Simulation summary

According to ωB97M-V//r²SCAN+rVV10, the reaction C5H15N2OSi* + H* → C5H16N2OSi at a full inhibitor layer of tris(dimethylamino)(methyl)silane (bound by SiMe(NMe2)3 + H* → SiC5H15N2* + C2H7N; 1.4 per nm²) on amorphous SiO2 with 4.1 OH/nm² (simulation cell cross-section 1.45 nm²) (remark: r2SCAN+rVV10 missed its lab check on layers' densities and losses; one patch of a glass that a learned potential made; the slab has a lower form) has a ΔE_rxn to the separated products of 5.04 eV.